Simulation summary

When CsSe₂Sm [R-3m, No. 166] is calculated with r2SCAN, the density ρ is 5.39 g/cm³ and the energy relative to competing phases is -87 meV per atom.

We ran PBE on tripotassium hexachloromolybdate (K₃MoCl₆) [P2₁/c, No. 14] and found that its density ρ is 2.35 g/cm³, its energy relative to competing phases is 19 meV per atom and its cohesive energy is 3.34 eV atom⁻¹.

We ran r2SCAN on Nb2VAl [P42/mmc] (no spin) and found that its density ρ is 6.73 g/cm³, its cohesive energy is 5.43 eV atom⁻¹ and its DOS at E_F is 1.552 per eV per atom.

We ran r2SCAN on CrF₆Zn [R-3, No. 148] and found that its density ρ is 4.02 g/cm³, its energy relative to competing phases is -37 meV per atom and its cohesive energy is 3.97 eV atom⁻¹.

We ran r²SCAN+rVV10 on AsCdCs [P-6m2, No. 187] and found that its density ρ is 5.18 g/cm³ and its cohesive energy is 2.25 eV atom⁻¹.

We ran r²SCAN+rVV10 on BaCaCl₄ [P2₁/m, No. 11] and found that its density ρ is 3.36 g/cm³, its energy relative to competing phases is 29 meV per atom and its cohesive energy is 4.50 eV atom⁻¹.

We ran r2SCAN on PtSiSr [P6₃/mmc, No. 194] and found that its density ρ is 7.39 g/cm³, its energy relative to competing phases is 129 meV per atom, its cohesive energy is 5.01 eV atom⁻¹ and its DOS at E_F is 0.74 per eV per atom.

We ran r2SCAN on B₄Ir₃Rh [P6₃/mmc, No. 194] and found that its density ρ is 14.50 g/cm³, its energy relative to competing phases is 21 meV per atom, its cohesive energy is 6.73 eV atom⁻¹ and its DOS at E_F is 0.14 per eV per atom.

We ran r²SCAN+rVV10 on thorium oxide telluride (ThOTe) [P4/nmm, No. 129] and found that its density ρ is 9.58 g/cm³ and its cohesive energy is 6.84 eV atom⁻¹. In experiments on ThOTe (P4/nmm), the density is 9.72 g/cm³ (PbFCl type, X-ray density, X-ray diffraction).

We ran r2SCAN on NaLaSe2 [I41/amd] and found that its density ρ is 4.65 g/cm³, its energy relative to competing phases is 6 meV per atom and its cohesive energy is 4.53 eV atom⁻¹.

We ran r2SCAN on Bi₂Ca₂O₇ [Fd-3m, No. 227] and found that its density ρ is 6.50 g/cm³, its energy relative to competing phases is 20 meV per atom, its cohesive energy is 4.44 eV atom⁻¹ and its DOS at E_F is 0.23 per eV per atom.

We ran r2SCAN on Bi4TaO8Cl [P4/mmm] and found that its density ρ is 9.26 g/cm³, its energy relative to competing phases is 67 meV per atom and its cohesive energy is 4.70 eV atom⁻¹.

When Fe2CoB [I-4] is calculated with r2SCAN, the density ρ is 7.83 g/cm³, the energy relative to competing phases is 103 meV per atom, the cohesive energy is 5.20 eV atom⁻¹ and the DOS at E_F is 0.53 per eV per atom.

When pentamagnesium digallide (Mg₅Ga₂) [Ibam, No. 72] is calculated with r2SCAN, the density ρ is 3.07 g/cm³, the energy relative to competing phases is -10 meV per atom, the cohesive energy is 2.18 eV atom⁻¹ and the DOS at E_F is 0.346 per eV per atom.

We ran r2SCAN on B₆Tc₂U [R-3m, No. 166] and found that its density ρ is 9.69 g/cm³, its energy relative to competing phases is 142 meV per atom, its cohesive energy is 6.55 eV atom⁻¹ and its DOS at E_F is 0.43 per eV per atom.

We ran r2SCAN on KMg2NiH8 [P-3m1] and found that its density ρ is 1.94 g/cm³, its energy relative to competing phases is 70 meV per atom, its cohesive energy is 2.49 eV atom⁻¹ and its DOS at E_F is 0.13 per eV per atom.

When Ag₅AsO₄ [I-4, No. 82] is calculated with r2SCAN, the density ρ is 7.38 g/cm³, the cohesive energy is 3.31 eV atom⁻¹ and the DOS at E_F is 0.087 per eV per atom.

When Co₂CrMn₃O₈ [R-3m, No. 166] is calculated with r2SCAN, the density ρ is 5.27 g/cm³, the energy relative to competing phases is 22 meV per atom, the cohesive energy is 5.13 eV atom⁻¹ and the DOS at E_F is 0.39 per eV per atom.

When Cr3MoO8 [Cmmm] is calculated with r²SCAN+U, the density ρ is 5.20 g/cm³ and the DOS at E_F is 0.075 per eV per atom.

We ran r²SCAN+U on BeNiF5 [P1] and found that its density ρ is 3.79 g/cm³ and its energy relative to competing phases is 50 meV per atom.

When AlFeRh₂ [Fm-3m, No. 225] is calculated with r2SCAN, the density ρ is 8.99 g/cm³, the cohesive energy is 5.51 eV atom⁻¹ and the DOS at E_F is 0.949 per eV per atom.

We ran PBE on Cu₄Na₂S₃ [C2/m, No. 12] and found that its density ρ is 4.33 g/cm³, its energy relative to competing phases is 18 meV per atom, its cohesive energy is 3.34 eV atom⁻¹ and its DOS at E_F is 0.02 per eV per atom. In experiments on it, the density is 4.45 g/cm³ (Ag4K2S3 type, single crystal, directly measured density).

When Al₃B₆Mo₄Tb₂ [R-3m, No. 166] is calculated with PBE, the density ρ is 7.16 g/cm³, the energy relative to competing phases is -36 meV per atom and the DOS at E_F is 0.54 per eV per atom.

We ran r²SCAN+U on NiO₃Tc [R-3, No. 148] and found that its density ρ is 6.34 g/cm³ and its energy relative to competing phases is 74 meV per atom.

When Br₆LiMnRu [P312, No. 149] is calculated with r²SCAN+U+rVV10, the density ρ is 4.73 g/cm³ and the energy relative to competing phases is 51 meV per atom.

We ran r²SCAN+rVV10 on BaI₄Sr [P2₁2₁2₁, No. 19] and found that its density ρ is 4.66 g/cm³, its energy relative to competing phases is 22 meV per atom and its cohesive energy is 3.66 eV atom⁻¹.

We ran r²SCAN+rVV10 on Br₂H₆N₂Ni [C2/m, No. 12] and found that its density ρ is 3.28 g/cm³, its energy relative to competing phases is -21 meV per atom and its cohesive energy is 3.42 eV atom⁻¹.

We ran r2SCAN on BaTlZn [P6₃/mmc, No. 194] and found that its density ρ is 7.21 g/cm³, its energy relative to competing phases is 62 meV per atom, its cohesive energy is 2.22 eV atom⁻¹ and its DOS at E_F is 0.21 per eV per atom.

When mercury difluoride (HgF₂) [Cmce, No. 64] is calculated with r2SCAN, the density ρ is 8.94 g/cm³ and the cohesive energy is 2.31 eV atom⁻¹. As measured, HgF2 (Fm-3m) has a cohesive energy of 2.25 eV per atom (heats of formation).

When AgAlC₆Cs₂ [Amm2, No. 38] is calculated with r2SCAN, the density ρ is 2.86 g/cm³ and the cohesive energy is 5.03 eV atom⁻¹.

We ran PBE on PrB2 [P6/mmm] and found that its density ρ is 6.61 g/cm³, its energy relative to competing phases is 220 meV per atom and its DOS at E_F is 0.57 per eV per atom.

We ran r2SCAN on Cs2KRhF6 [Fm-3m] and found that its density ρ is 4.66 g/cm³, its energy relative to competing phases is -47 meV per atom and its cohesive energy is 3.96 eV atom⁻¹. Experiment gives Cs2KRhF6 (Fm-3m) a density of 4.59 g/cm³ (elpasolite, powder).